DFT results

1. SrBaNb2O6 [P4/mmm]: DFT-LDA formation energy -3.29 eV per atom
2. Pb2HfTiO6 [Pmm2]: GGA-PBEsol (remark: doubtful: it includes the strain energy of another functional's geometry) formation energy -2.48 eV per atom
3. Ag1 Au1 Sn3 [C2]: GGA-PBEsol formation energy -0.06 eV per atom
4. F1 Li1 N1 P1 [R3m]: PBE+D3(BJ) formation energy -1.24 eV per atom
5. Pd2Ni5 [R-3m], spins ferromagnetic: r2SCAN meta-GGA (remark: doubtful: it includes the strain energy of another functional's geometry) formation energy 0.07 eV per atom
6. Al2 O6 Pb1 Ti1 [R32]: TPSS (remark: doubtful: it includes the strain energy of another functional's geometry) formation energy -2.45 eV per atom
7. C1 Hf1 N4 Zr4 [Imm2]: PET-OMAD-S (machine-learned potential) formation energy -1.79 eV per atom
8. Al1 Ge1 La1 O6 Ti1 [F-43m]: SCAN formation energy -2.98 eV per atom
9. C3 Si2 [R3m]: SCAN (remark: doubtful: it includes the strain energy of another functional's geometry) formation energy 0.43 eV per atom
10. Mo4 S3 Se4 Te1 [Pm]: PBE+D3(BJ) formation energy -0.74 eV per atom
11. TiCoRu3Si10 [R3m]: PET-OMat-S (machine-learned potential) formation energy -0.32 eV per atom
12. Ag1 Al1 Ge2 O6 [R-3]: SevenNet-0 (machine-learned potential) formation energy -1.72 eV per atom
13. C3 Nb2 Ta1 Ti1 [R3m]: MACE-MPA-0 (machine-learned potential) formation energy -0.62 eV per atom
14. Hf4 Se5 Te3 [Cm], ordered, space group Cm, 54% unlike pairs: optB88-vdW (remark: doubtful: it includes the strain energy of another functional's geometry) formation energy -1.25 eV per atom
15. Hf1 O3 Pb1 [Amm2]: r2SCAN meta-GGA (remark: doubtful: it includes the strain energy of another functional's geometry) formation energy -2.75 eV per atom
16. Mn3 Sn2 Ti3 [P-6m2]: GGA-PBE (remark: doubtful) formation energy -0.08 eV per atom
17. Na1 O6 Sc1 Zr2 [P4/mmm]: GGA-PBE (remark: doubtful: it includes the strain energy of another functional's geometry) formation energy -2.90 eV per atom
18. S1 Se3 W2 [P3m1]: PBE+D3(BJ) formation energy -0.64 eV per atom
19. Sn2CO6 [C222]: DFT-LDA formation energy -1.21 eV per atom
20. Pb3Zr2Te7 [I4/mmm]: r2SCAN meta-GGA (remark: doubtful: it includes the strain energy of another functional's geometry) formation energy -0.41 eV per atom
21. As1 Ga1 P2 Sb2 [Cm]: DFT-LDA (remark: doubtful: it includes the strain energy of another functional's geometry) formation energy 0.12 eV per atom
22. Cd1 O1 Te2 Zn2 [Cm]: MACE-MPA-0 (machine-learned potential) formation energy -0.65 eV per atom
23. S3 Se7 Sn5 [P3m1]: DFT-LDA formation energy -0.39 eV per atom
24. Mg1 O4 Te1 [Cmcm]: GGA-PBEsol formation energy -1.53 eV per atom